First-principles data

At the HSE06 level, a selenium atom occupying a nitrogen lattice site (SeN) in beta-Si₃N₄ (charge -2, spin 1/2, on the N site with 3 Si at a mean 1.74 Å, about C1 symmetry, nucleus: N with 3 Si at 1.71 to 1.79 Å, 1.79 Å from the atom with the most spin) (remark: this charge is never the stable one) shows an isotropic part of the nitrogen-14 hyperfine tensor of 42.0 MHz, a nitrogen-14 anisotropic hyperfine parameter (A∥ − a)/2 of 2.98 MHz, a ¹⁴N quadrupole coupling constant e²qQ/h of -2.37 MHz, an EFG asymmetry parameter η of 0.09, a spin-up minus spin-down electron count in the atom's Voronoi cell of 0.073 electrons and a Ns↑ − Ns↓ in the atom's PAW sphere of 0.014 electrons.
According to r2SCAN + T-matrix and Boltzmann transport, phosphorus at an interstitial site (Pᵢ) in cubic AlAs (N_defect = 1e20 cm^-3, charge state -1, free-carrier scattering omitted) (remark: this method missed its lab check on dopants that give free carriers; the defect's scattering is probably a little low) has a relative decrease in lattice thermal conductivity κL at room temperature of 69 % and a 1/κ_defective − 1/κ_pristine at room temperature of 22 m K/kW.